{"formula": "CoNiCu2", "sg": "Pmm2", "xc": "PET-OMat-S (machine-learned potential)", "shear modulus (Hill average) [GPa]": 67.40, "Young's modulus (Hill average) [GPa]": 178.7, "Poisson's ratio (Hill average)": 0.326, "longitudinal speed of sound in a polycrystal [km/s]": 5.383, "transverse speed of sound in a polycrystal [km/s]": 2.736, "elastic Debye temperature [K]": 407.0}
{"formula": "tetragonal rubidium lithium indium chloride Rb2LiInCl6", "sg": "P4/mmm, no. 123", "xc": "HSE06@PBE", "calculated band gap [eV]": 2.42}